Sr2Rh3Ge2 [Pmma] | DFT (r2SCAN) | mean Bader basin volume (Sr) 20.5 Å³ | mean Bader basin volume (Rh) 21.3 Å³ | mean Bader basin volume (Ge) 23.6 Å³
Y3BiSe2 [P-3m1] | r2SCAN+rVV10 | mean Bader basin volume (Y) 16.6 Å³ | mean Bader basin volume (Bi) 41.2 Å³ | mean Bader basin volume (Se) 32.4 Å³
Ti2Zn2C [R-3m] | DFT (r2SCAN) | mean Bader basin volume (Ti) 10.2 Å³ | mean Bader basin volume (Zn) 18.5 Å³ | mean Bader basin volume (C) 12.5 Å³
AuHfN [Pmmn] | DFT (r2SCAN) | mean Bader basin volume (Au) 22.9 Å³ | mean Bader basin volume (Hf) 11.5 Å³ | mean Bader basin volume (N) 13.5 Å³
AgBOF2 [P21/c] | DFT (r2SCAN) | mean Bader basin volume (Ag) 19.0 Å³ | mean Bader basin volume (B) 1.1 Å³ | mean Bader basin volume (O) 12.5 Å³ | mean Bader basin volume (F) 12.9 Å³
RaSr3Sn4O12 [Amm2] | DFT (r2SCAN) | mean Bader basin volume (Ra) 23.3 Å³ | mean Bader basin volume (Sr) 16.4 Å³ | mean Bader basin volume (Sn) 9.6 Å³ | mean Bader basin volume (O) 13.5 Å³
Ra2GdUO6 [Fm-3m] | r2SCAN+U | mean Bader basin volume (Ra) 27.6 Å³ | mean Bader basin volume (Gd) 14.0 Å³ | mean Bader basin volume (U) 14.8 Å³ | mean Bader basin volume (O) 15.1 Å³
La2Ag5Cl12 [P-1] | r2SCAN+rVV10 | mean Bader basin volume (Ag) 18.2 Å³ | mean Bader basin volume (La) 20.3 Å³ | mean Bader basin volume (Cl) 27.2 Å³
W3MoTe6Se2 [P-6m2] | r2SCAN+rVV10 | mean Bader basin volume (W) 16.5 Å³ | mean Bader basin volume (Mo) 14.8 Å³ | mean Bader basin volume (Te) 29.3 Å³ | mean Bader basin volume (Se) 26.0 Å³
NpIClF [R3m] | r2SCAN+rVV10 | mean Bader basin volume (Np) 19.8 Å³ | mean Bader basin volume (I) 43.9 Å³ | mean Bader basin volume (Cl) 30.8 Å³ | mean Bader basin volume (F) 11.5 Å³
Hg3GeS2F6 [P-3m1] | r2SCAN+rVV10 | mean Bader basin volume (Hg) 25.7 Å³ | mean Bader basin volume (Ge) 5.4 Å³ | mean Bader basin volume (S) 23.7 Å³ | mean Bader basin volume (F) 14.0 Å³
Sr5Cr3O12F [P63] | r2SCAN+U | mean Bader basin volume (Sr) 16.9 Å³ | mean Bader basin volume (Cr) 7.6 Å³ | mean Bader basin volume (O) 16.0 Å³ | mean Bader basin volume (F) 19.2 Å³
Pd8As2Se [C2/m] | DFT (r2SCAN) | mean Bader basin volume (Pd) 16.0 Å³ | mean Bader basin volume (As) 13.7 Å³ | mean Bader basin volume (Se) 17.4 Å³
La4CoCu3 [Pmm2] | DFT (r2SCAN) | mean Bader basin volume (La) 25.8 Å³ | mean Bader basin volume (Co) 22.9 Å³ | mean Bader basin volume (Cu) 23.2 Å³
hcp Dy [P63/mmc] | DFT (r2SCAN) | mean Bader basin volume (Dy) 32.2 Å³
Zr2CoPdZn [P21/m] | DFT (r2SCAN) | mean Bader basin volume (Zr) 14.7 Å³ | mean Bader basin volume (Co) 16.4 Å³ | mean Bader basin volume (Pd) 23.5 Å³ | mean Bader basin volume (Zn) 15.3 Å³
InGa3Al [C2/m] | DFT (r2SCAN) | mean Bader basin volume (In) 25.2 Å³ | mean Bader basin volume (Ga) 20.5 Å³ | mean Bader basin volume (Al) 13.8 Å³
Cs3BS3 [P21/c] | r2SCAN+rVV10 | mean Bader basin volume (Cs) 37.8 Å³ | mean Bader basin volume (B) 4.6 Å³ | mean Bader basin volume (S) 35.8 Å³
Dy3S2Cl5 [Pnma] | DFT (r2SCAN) | mean Bader basin volume (Dy) 15.4 Å³ | mean Bader basin volume (S) 26.2 Å³ | mean Bader basin volume (Cl) 26.9 Å³
AlI2Cl [Cm] | r2SCAN+rVV10 | mean Bader basin volume (Al) 6.3 Å³ | mean Bader basin volume (I) 50.5 Å³ | mean Bader basin volume (Cl) 38.4 Å³
Sc5Pd2Ga5 [Immm] | DFT (r2SCAN) | mean Bader basin volume (Sc) 12.3 Å³ | mean Bader basin volume (Pd) 23.5 Å³ | mean Bader basin volume (Ga) 22.3 Å³
La2PdAs [Cmcm] | r2SCAN+rVV10 | mean Bader basin volume (La) 23.7 Å³ | mean Bader basin volume (Pd) 29.1 Å³ | mean Bader basin volume (As) 34.1 Å³
SrAu4Sn [C2/m] | DFT (r2SCAN) | mean Bader basin volume (Sr) 19.5 Å³ | mean Bader basin volume (Au) 24.0 Å³ | mean Bader basin volume (Sn) 22.6 Å³
NaHgIn [P-6m2] | DFT (r2SCAN) | mean Bader basin volume (Na) 9.8 Å³ | mean Bader basin volume (Hg) 33.7 Å³ | mean Bader basin volume (In) 31.0 Å³